We ran r2SCAN+rVV10 on Ag$_{3}$VSe$_{2}$S$_{2}$ [Cmm2, orthorhombic] (absolute temperature 300 K) and found that its 50% thermal conductivity accumulation frequency is 18 cm-1 and its 90% thermal conductivity accumulation frequency is 50 cm-1.
When rock-salt CaS [Fm-3m] (at 600 K) is calculated with DFT-r2SCAN, the 50% thermal conductivity accumulation frequency is 127 cm-1 and the 90% thermal conductivity accumulation frequency is 206 cm-1.
When the Pd 3d5/2 core level of BaPdCr2O8 [P-3] is calculated with DFT-HSE06, the BE relative to the VBM is 334.24 eV.
We ran DFT-r2SCAN on BaNiZn2 [Cmcm] and found that its temperature coefficient of resistance (TCR) at room temperature is 0.35 % per K, its ρ(77 K) is 5.9 micro-ohm cm, its 8 nm wire resistivity at room temperature along the best of three axes is 30 micro-ohm cm, its current-weighted average electron MFP ⟨ℓ⟩ at room temperature is 5.7 nm, its transport relaxation time τ$_{tr}$ (Drude model, 300 K) is 9.6 fs and its electronic thermal conductivity κ$_{e}$ at room temperature estimated using the Wiedemann-Franz law is 25 W/(m K).